First-principles data

Calculations on SiWO5 [Amm2, #38] with MACE-MPA-0 (machine-learned potential) yield a min. optical phonon freq. at Γ (imag. as negative) of -130.5 cm⁻¹.
With PBE, we obtain for 2H-aluminum nitride (-2.4% (10-10) biaxial strain, out-of-plane dimension fixed) a min. optical phonon freq. at Γ (imag. as negative) of 234.2 cm⁻¹ and an average high-frequency dielectric constant of 4.473. Measurements on unstrained AlN (P63mc) find an electronic permittivity of 4.6.
With PET-OMat-S (machine-learned potential), we obtain for Pt3Co3Fe2 [P4mm, #99] a min. optical phonon freq. at Γ (imag. as negative) of 94.02 cm⁻¹.
With LDA, we obtain for rhombohedral antimony (+2% (0001) biaxial strain, out-of-plane dimension fixed) a min. optical phonon freq. at Γ (imag. as negative) of 92.99 cm⁻¹.
With SevenNet-l3i5 (machine-learned potential), we obtain for AlSc2N3 [P-3m1, #164] a min. optical phonon freq. at Γ (imag. as negative) of 142.3 cm⁻¹.
With PET-OMAD-S (machine-learned potential), we obtain for ScTaCd2As2 [F222] a min. optical phonon freq. at Γ (imag. as negative) of 47.29 cm⁻¹.
Calculations on BaGaGeH [P3m1] (+3% biaxial strain in the (11-20) plane) with PBE+D3 yield a min. optical phonon freq. at Γ (imag. as negative) of 84.32 cm⁻¹.
Calculations on Li2NbBiO6 [R-3] with PBE yield a min. optical phonon freq. at Γ (imag. as negative) of 116.2 cm⁻¹, an average high-frequency dielectric constant of 6.966 and a zero-frequency electronic refractive index (directional average) of 2.639.
Calculations on a sheet of ZrNBr (-1% biaxial strain in its plane) with SevenNet-l3i5+D3(BJ) (machine-learned potential) yield a min. optical phonon freq. at Γ (imag. as negative) of 33.17 cm⁻¹.
With PET-OMat-S (machine-learned potential), we obtain for AlScIn2N4 [R3m, #160] a min. optical phonon freq. at Γ (imag. as negative) of 97.34 cm⁻¹.
With PBE, we obtain for ZnAg6Si [Pmm2, #25] a min. optical phonon freq. at Γ (imag. as negative) of 51.46 cm⁻¹.
Calculations on Ni2CoFe [F-43m, #216] with PET-OMat-S (machine-learned potential) yield a min. optical phonon freq. at Γ (imag. as negative) of 184.8 cm⁻¹.